Computed values

Formula  Case  Theory  Remark  Thermochemical threshold Eth(0 K) [eV]
gas-phase electron-impact dissociative ionization Te(NH2) + e⁻ → NH2⁺ + Te + 2e⁻  -  CCSD(T)//ωB97X-D3(BJ)  not checked against measurements  13.29
gas-phase dissociative ionization e⁻ + Cu(acac)(NCMe) → Cu(NCMe)⁺ + acac + 2 e⁻  NCMe: acetonitrile, acac: acetylacetonato  r2SCAN-D4//ωB97X-D3(BJ)  not checked against measurements  10.13
gas-phase dissociative ionization e⁻ + TiF4(NHMe2) → TiF3(NHMe2) + F⁺ + 2 e⁻  -  B2GP-PLYP-D3(BJ)//ωB97X-D3(BJ)  not checked against measurements  22.79
gas-phase ion-pair formation e⁻ + GaMe(NH2) → Ga(NH2)⁺ + CH3⁻ + e⁻  -  B2GP-PLYP-D3(BJ)//ωB97X-D3(BJ)  not checked against measurements  9.64
the gas-phase ion-pair formation e⁻ + Co(CO)3(NO) → Co(CO)3⁺ + NO⁻ + e⁻  -  r2SCAN-D4//ωB97X-D3(BJ)  not checked against measurements  10.14
electron-impact ion-pair formation from gas-phase HfCl3(O2CH) giving HfCl2(O2CH)⁺ and Cl⁻  -  PBE0-D3(BJ)//ωB97X-D3(BJ)  not checked against measurements  8.26
gas-phase dissociative electron attachment e⁻ + IrCp(PMe3) → Ir(PMe3) + Cp⁻  -  ωB97M-V//ωB97X-D3(BJ)  not checked against measurements  1.43
the gas-phase dissociative electron attachment e⁻ + MoOBr2 → MoOBr⁻ + Br  -  B2GP-PLYP-D3(BJ)//ωB97X-D3(BJ)  not checked against measurements; a ground state's spin is unsure  2.41
gas-phase dissociative ionization e⁻ + SiHMeCl → SiHCl + CH3⁺ + 2 e⁻  -  ωB97M-V//ωB97X-D3(BJ)  not checked against measurements  12.08
gas-phase ion-pair formation e⁻ + AlEt2Cl → AlEtCl⁻ + C2H5⁺ + e⁻  -  ωB97M-V//ωB97X-D3(BJ)  not checked against measurements  9.72
gas-phase dissociative ionization e⁻ + iPr → CH3CH + CH3⁺ + 2 e⁻  parent molecule: isopropyl radical  CCSD(T)//ωB97X-D3(BJ)  not checked against measurements; a ground state's spin is unsure  13.96
electron-induced loss of a singly charged hydrogen cation from gas-phase ScHCl2 leaving neutral ScCl2 and 2 free electrons  -  r2SCAN-D4//ωB97X-D3(BJ)  not checked against measurements  16.58
gas-phase DEA reaction VCl4 + e⁻ → VCl3 + Cl⁻  -  r2SCAN-D4//ωB97X-D3(BJ)  not checked against measurements  -0.10
gas-phase DEA reaction GeF2(NH2)2 + e⁻ → GeF(NH2)2 + F⁻  -  PBE0-D3(BJ)//ωB97X-D3(BJ)  not checked against measurements  2.17
the gas-phase dissociative ionization e⁻ + Pt(CO) → Pt + CO⁺ + 2 e⁻  -  r2SCAN-D4//ωB97X-D3(BJ)  not checked against measurements; includes a large, rough spin-orbit shift; a ground state's spin is unsure  17.17
the gas-phase dissociative electron attachment e⁻ + AlBrI2 → AlI2⁻ + Br  -  r2SCAN-D4//ωB97X-D3(BJ)  not checked against measurements  1.65
formation of the ion–neutral complex SnH2⁺ from SnH2Br by electron impact in the gas phase (other products: Br + 2e⁻)  -  PBE0-D3(BJ)//ωB97X-D3(BJ)  not checked against measurements  10.18
gas-phase dissociative electron attachment e⁻ + SiH3(hfac) → SiH3 + hfac⁻  hfac: hexafluoroacetylacetonato  r2SCAN-D4//ωB97X-D3(BJ)  not checked against measurements  -0.16
gas-phase ion-pair formation e⁻ + SiHMe(OEt)2 → SiH(OEt)2⁺ + CH3⁻ + e⁻  -  ωB97M-V//ωB97X-D3(BJ)  not checked against measurements  10.11
electron-attachment-induced fragmentation of vapor-phase CoOF into CoO⁻ and neutral F  -  r2SCAN-D4//ωB97X-D3(BJ)  not checked against measurements; a ground state's spin is unsure  3.63
the gas-phase dissociative electron attachment e⁻ + GeCl3(OiPr) → GeCl2(OiPr)⁻ + Cl  -  PBE0-D3(BJ)//ωB97X-D3(BJ)  not checked against measurements  0.39
gas-phase dissociative ionization e⁻ + AlH(vinyl) → AlH⁺ + C2H3 + 2 e⁻  -  r2SCAN-D4//ωB97X-D3(BJ)  not checked against measurements  10.46
gas-phase DEA reaction CH2FCF3 + e⁻ → CH2FCF2 + F⁻  parent molecule: 1,1,1,2-tetrafluoroethane  B2GP-PLYP-D3(BJ)//ωB97X-D3(BJ)  not checked against measurements  1.91
gas-phase dissociative ionization e⁻ + Rh(thd)(CO) → Rh(CO)⁺ + thd + 2 e⁻  thd: 2,2,6,6-tetramethyl-3,5-heptanedionato  ωB97M-V//ωB97X-D3(BJ)  not checked against measurements  11.10